## TiMnRh6 in P4/mmm, #123
r2SCAN results
formation energy: -0.45 eV per atom

## PdAuS2 in R-3m, #166
r2SCAN results
volume: 20.1 Å³ per atom

## La2MoO5 in P4/m, #83
r2SCAN+U results
electron mass (along c): 17 m_e

## Sc5As4S in I4/m, #87
r2SCAN results
colour CIELAB (L*): 68
colour CIELAB (a*): -1
colour CIELAB (b*): 0.00
colour CIELAB (C*): 1